First-principles data

r2SCAN+rVV10 gives Ba6 Bi1 Se4 (space group Cmcm) a magnetization of 0.026 T and a spin polarisation at the Fermi level of 43 %.

r2SCAN predicts that P2 Ru1 Sc6 (space group P-62m) has a magnetization of 0.19 T and a spin polarisation at the Fermi level of 53 %.

r2SCAN predicts that F7 Hf1 Pu1 (space group P2_1) has a magnetization of 0.39 T.

r2SCAN gives Ca1 Np1 O6 Zr1 (space group P-31c) a magnetization of 0.089 T.

r2SCAN gives Li1 O5 Pa1 V1 (space group C2/c) a magnetization of 0.096 T.

r2SCAN gives Se5 Ti3 (space group P-1) a magnetization of 0.052 T and a spin polarisation at the Fermi level of 29 %.

r2SCAN+U predicts that Ce2 O10 U3 (space group P-1) has a magnetization of 0.34 T and a spin polarisation at the Fermi level of 100 %.

r2SCAN predicts that S1 Y6 Zn2 (space group P2_1/c) has a magnetization of 0.095 T and a spin polarisation at the Fermi level of 77 %.

r2SCAN predicts that Fe2 Ti1 Zn1 (space group P4/mmm) has a magnetization of 0.63 T and a spin polarisation at the Fermi level of -23 %.

r2SCAN predicts that Cr1 Fe1 Ni6 (space group P4/mmm) has a magnetization of 1.28 T and a spin polarisation at the Fermi level of 33 %.

r2SCAN gives K4PtO4 (space group I4/m) a magnetization of 0.14 T and a spin polarisation at the Fermi level of -100 %.

r2SCAN predicts that NiRhPt (space group Cmcm) has a magnetization of 0.64 T and a spin polarisation at the Fermi level of -42 %.

r2SCAN predicts that CeY4N5 (space group I4/m) has a magnetization of 0.035 T and a spin polarisation at the Fermi level of 74 %.

r2SCAN gives In1 Pd2 Sr6 (space group Immm) a magnetization of 0.033 T and a spin polarisation at the Fermi level of -42 %.

r2SCAN gives Ca3 Ge4 Sr2 (space group P2_1/c) a magnetization of 0.024 T and a spin polarisation at the Fermi level of -32 %.

r2SCAN+U gives Fe3 O6 Rb5 (space group I-42d) a magnetization of 0.13 T.